formula; method; remark; result
SrBr2 (001)/LaOCl (001); r2SCAN+rVV10 with HSE06 band edges; -; "barrier height for holes going from SrBr2 to LaOCl 0.81 eV; barrier height for electrons going from LaOCl to SrBr2 0.71 eV"
V2C (010)/Ca3SnO (110) interface; r2SCAN+rVV10 with HSE06 band edges; this method failed a lab check: a barrier's change between two metals on one substrate; "electron barrier height 0.54 eV; hole barrier height -0.30 eV"
film of TaSi2 (0001) on CaMg2Sb2 (0001); r2SCAN+rVV10; this method failed a lab check: work of separation; interface separation energy 1.69 J/m^2
I41/amd Mo2N(001) on F-43m CdS(100); r2SCAN+rVV10; -; "shortest interfacial contact distance 2.55 Å; interfacial dipole -2.37 eV"